{"compound": "La5Pd2Al", "space_group": "Fmmm", "method": "MS-B86bl", "electronic density of states near the Fermi level (within about 0.4 eV) [states/eV per atom]": 1.114}
{"compound": "LaPd6Si4", "space_group": "P-6m2", "system": "Bi substituting for Si (9-fold site), 1 in 12", "method": "DFT-PBEsol", "electronic density of states near the Fermi level (within about 0.4 eV) [states/eV per atom]": 0.457}
{"compound": "Ag2GaS3", "space_group": "Cc", "method": "hybrid DFT (HSE06)", "electronic density of states near the Fermi level (within about 0.4 eV) [states/eV per atom]": 0.428}
{"compound": "ScMnGe", "space_group": "P4/nmm", "system": "Re replacing Mn (Re_{Mn}), 1 of 8 replaced", "method": "DFT (LDA)", "electronic density of states near the Fermi level (within about 0.4 eV) [states/eV per atom]": 0.874, "spin polarization around the Fermi energy [%]": -5.50, "total magnetic moment per cell [μB]": 13.41, "maximum local spin moment [μB]": 2.029}
{"compound": "Hf4Ti2Al3C3", "space_group": "C2/c", "system": "N replacing C (N_{C}) (site 2 of 2), 1 of 6 replaced", "method": "DFT-PBEsol", "electronic density of states near the Fermi level (within about 0.4 eV) [states/eV per atom]": 0.357}
{"compound": "Sr5InAl8", "space_group": "R-3m", "method": "optB86b-vdW", "electronic density of states near the Fermi level (within about 0.4 eV) [states/eV per atom]": 0.465}
{"compound": "Mn3Zn2Ga2", "space_group": "C2/m", "method": "DFT-PBEsol", "electronic density of states near the Fermi level (within about 0.4 eV) [states/eV per atom]": 0.708, "spin polarization around the Fermi energy [%]": -19.62, "maximum local spin moment [μB]": 2.808}
{"compound": "BaNb6AgO9", "space_group": "Cm", "system": "close pair", "method": "optPBE-vdW", "electronic density of states near the Fermi level (within about 0.4 eV) [states/eV per atom]": 0.263}
{"compound": "MnNi4Ge6", "space_group": "I-42m", "method": "WC", "electronic density of states near the Fermi level (within about 0.4 eV) [states/eV per atom]": 0.491, "spin polarization around the Fermi energy [%]": -12.87, "maximum local spin moment [μB]": 3.867}
{"compound": "BaCo2N2", "space_group": "I4/mcm", "system": "B replacing N (B_{N}), 1 of 12 replaced", "method": "hybrid DFT (HSE06)", "electronic density of states near the Fermi level (within about 0.4 eV) [states/eV per atom]": 0.256}
{"compound": "Y2ZnSb4", "space_group": "P-4m2", "system": "neutral antisite Zn on the Sb sublattice (Zn_{Sb}) (site 2 of 3), 28-atom supercell", "method": "hybrid DFT (HSE06)", "electronic density of states near the Fermi level (within about 0.4 eV) [states/eV per atom]": 0.244}
{"compound": "Ba2MgAg2", "space_group": "P4/mbm", "system": "neutral Mg vacancy, 30-atom cell", "method": "hybrid DFT (HSE06)", "electronic density of states near the Fermi level (within about 0.4 eV) [states/eV per atom]": 0.630}
{"compound": "AlB3PAs3", "space_group": "Pm", "method": "DFT (r2SCAN)", "electronic density of states near the Fermi level (within about 0.4 eV) [states/eV per atom]": 0.028}
{"compound": "Hf4C2SbTe", "space_group": "P-6m2", "system": "N substituting for C, 1 in 8", "method": "DFT-PBEsol", "electronic density of states near the Fermi level (within about 0.4 eV) [states/eV per atom]": 0.342}
{"compound": "NbS", "space_group": "P3m1", "method": "rev-vdW-DF2", "electronic density of states near the Fermi level (within about 0.4 eV) [states/eV per atom]": 0.596}
{"compound": "Ba3ZrCr2O9", "space_group": "P-3m1", "system": "neutral H interstitial defect (H_{i}), 30-atom supercell", "method": "DFT (r2SCAN)", "electronic density of states near the Fermi level (within about 0.4 eV) [states/eV per atom]": 0.304, "spin polarization around the Fermi energy [%]": 99.98, "total magnetic moment per cell [μB]": 9, "maximum local spin moment [μB]": 2.099}
{"compound": "Ta5Si3N", "space_group": "P6_3/mcm", "method": "DFT (r2SCAN)", "electronic density of states near the Fermi level (within about 0.4 eV) [states/eV per atom]": 0.343}
{"compound": "B2 VRu", "space_group": "Pm-3m", "system": "Lu replacing vanadium (Lu_{V}), 1 of 16 replaced", "method": "HSE12s", "remark": "doubtful", "electronic density of states near the Fermi level (within about 0.4 eV) [states/eV per atom]": 0.809}
{"compound": "Au6Si", "space_group": "P4/mmm", "system": "Cu substituting for Au (site 2 of 3), 1 in 24", "method": "DFT (LDA)", "electronic density of states near the Fermi level (within about 0.4 eV) [states/eV per atom]": 0.312}
{"compound": "CoCu2In3", "space_group": "C2/m", "method": "vdW-DF2", "electronic density of states near the Fermi level (within about 0.4 eV) [states/eV per atom]": 0.640}
{"compound": "Zr3Fe2Cu2P4", "space_group": "P-3m1", "system": "Hf replacing Zr (Hf_{Zr}) (next to 6 Cu and 6 P), 1 of 9 replaced", "method": "SOGGA11", "electronic density of states near the Fermi level (within about 0.4 eV) [states/eV per atom]": 0.577}
{"compound": "Zr4NbZn3", "space_group": "P4/mmm", "system": "Cr replacing Nb (Cr_{Nb}), 1 of 4 replaced", "method": "DFT (r2SCAN)", "electronic density of states near the Fermi level (within about 0.4 eV) [states/eV per atom]": 0.810}
{"compound": "IrCo5", "space_group": "P-62m", "method": "DFT-PBEsol", "electronic density of states near the Fermi level (within about 0.4 eV) [states/eV per atom]": 1.248, "spin polarization around the Fermi energy [%]": -7.79, "maximum local spin moment [μB]": 1.701}
{"compound": "TiMoC", "space_group": "R3m", "system": "neutral Ti monovacancy (V_{Ti}) (site 1 of 2), 24-atom supercell", "method": "r2SCAN+SOC", "electronic density of states near the Fermi level (within about 0.4 eV) [states/eV per atom]": 0.675}
{"compound": "Hf2Zr5C7", "space_group": "R-3m", "system": "neutral Zr vacancy (site 3 of 3), 42-atom cell", "method": "OFR2", "electronic density of states near the Fermi level (within about 0.4 eV) [states/eV per atom]": 0.277}
{"compound": "Co2AlSi2", "space_group": "P-3m1", "system": "As replacing Co (As_{Co}), with 16.7% arsenic", "method": "r2SCAN+rVV10", "electronic density of states near the Fermi level (within about 0.4 eV) [states/eV per atom]": 0.322}
{"compound": "Hf2Zr4Si3", "space_group": "Amm2", "method": "r2SCAN+SOC", "electronic density of states near the Fermi level (within about 0.4 eV) [states/eV per atom]": 0.613, "Hf2Si–Zr2Si mixing energy (P-62m endmembers as reference) [meV/atom]": -27.79}
{"compound": "ScPd5S", "space_group": "P4/mmm", "system": "neutral Pd monovacancy (V_{Pd}) (11-fold site), 28-atom supercell", "method": "rev-vdW-DF2", "electronic density of states near the Fermi level (within about 0.4 eV) [states/eV per atom]": 0.436}
{"compound": "SnSi3C", "space_group": "Cm", "system": "neutral Sn monovacancy (V_{Sn}) (4-fold site), 30-atom supercell", "method": "HSEsol", "electronic density of states near the Fermi level (within about 0.4 eV) [states/eV per atom]": 0.167}
{"compound": "Y8GeTe3Se3", "space_group": "R-3m", "system": "S replacing Te (S_{Te}), 1 of 6 replaced", "method": "DFT-PBEsol", "electronic density of states near the Fermi level (within about 0.4 eV) [states/eV per atom]": 0.449}
{"compound": "Ti5Pd3", "space_group": "P4/mmm", "system": "neutral antisite Pd on the Ti sublattice (Pd_{Ti}) (site 3 of 3), 32-atom supercell", "method": "DFT-PBEsol", "electronic density of states near the Fermi level (within about 0.4 eV) [states/eV per atom]": 1.051}
{"compound": "TbB6", "space_group": "Pm-3m", "system": "La replacing Tb (La_{Tb}), 1 of 4 replaced", "method": "DFT (r2SCAN)", "remark": "doubtful: the cells may be in different spin or electronic states, so their differences needn't come from the stated change", "electronic density of states near the Fermi level (within about 0.4 eV) [states/eV per atom]": 0.358, "spin polarization around the Fermi energy [%]": -71.22, "total magnetic moment per cell [μB]": 16.88, "maximum local spin moment [μB]": 5.648}